When TiW2Ga3 in Cmmm is calculated with WC (remark: doubtful: it includes the strain energy of another functional's geometry), the ΔHf is 0.0 eV/atom. We ran r²SCAN+rVV10 on orthorhombic ordered W0.5Mo0.5S2 in Amm2, #38 and found that its ΔHf is -1.0 eV/atom. When monoclinic Ti5Au7 in C2/m, #12 is calculated with DFT-PBEsol, the ΔHf is -0.4 eV/atom. We ran DFT-PBEsol on monoclinic Ti3MoAl8 in Cm, #8 and found that its ΔHf is -0.4 eV/atom. When trigonal Sr2In6Pb in P-3m1, #164 is calculated with DFT-PBEsol, the ΔHf is -0.3 eV/atom. When Mn5Co in P-62m is calculated with DFT (LDA) (remark: doubtful: it includes the strain energy of another functional's geometry), the ΔHf is -0.1 eV/atom. When CrPt in P4/mmm is calculated with DFT-PBEsol, the ΔHf is -0.2 eV/atom. When tetragonal CeLi2Au3 in P4/mmm, #123 is calculated with DFT-HSE06 (remark: doubtful: it includes the strain energy of another functional's geometry), the ΔHf is -0.5 eV/atom. When cubic GaCdBi2 in Fm-3m, #225 is calculated with DFT (LDA), the ΔHf is 0.2 eV/atom. When orthorhombic V3Fe4Ga in Pmmm, #47 is calculated with DFT-r2SCAN (remark: doubtful), the ΔHf is -0.1 eV/atom. We ran DFT-HSE06 on Fe5In in Cmmm and found that its ΔHf is 0.1 eV/atom. We ran DFT (LDA) on tetragonal NbCoNO in P4/nmm, #129 and found that its ΔHf is -1.2 eV/atom. When rhombohedral In3GaAsSb3 in R3m, #160 is calculated with BEEF-vdW, the ΔHf is -0.1 eV/atom. When MgHgMn2Te4 in R3m is calculated with MACE-MPA-0+D3(BJ) (machine-learned potential) (remark: not the ground state), the ΔHf is -0.3 eV/atom. We ran PET-OMat-S (machine-learned potential) on trigonal Ga2BNAs2 in P3m1, #156 and found that its ΔHf is 0.0 eV/atom. We ran DFT-HSE06 on cubic CuIn4ScO8 in F-43m, #216 (remark: doubtful: it includes the strain energy of another functional's geometry) and found that its ΔHf is -1.8 eV/atom. We ran DFT-r2SCAN on tetragonal Pb2HfNbO6 in I4mm, #107 and found that its ΔHf is -2.4 eV/atom. We ran r²SCAN+rVV10 on tetragonal SrLuFe2O5 in P4/mmm, #123 and found that its ΔHf is -2.5 eV/atom. We ran DFT-r2SCAN on orthorhombic CuSnPAs in I2_12_12_1, #24 (remark: doubtful: it includes the strain energy of another functional's geometry) and found that its ΔHf is 0.0 eV/atom. When TaWCoAl6 in P2 is calculated with DFT-r2SCAN, the ΔHf is -0.1 eV/atom. When tetragonal Ca2CdPt4Ge3 in P-4m2, #115 is calculated with DFT (LDA), the ΔHf is -0.8 eV/atom. We ran DFT-HSE06 on tetragonal Au3AgIn3Sb2 in I-4m2, #119 and found that its ΔHf is -0.1 eV/atom. We ran MACE-MPA-0 (machine-learned potential) on tetragonal LiAgIn2Se4 in I-4, #82 and found that its ΔHf is -0.7 eV/atom. When orthorhombic C10H6N4O4 in Fmmm, #69 is calculated with r²SCAN+D3(BJ), the ΔHf is -0.3 eV/atom.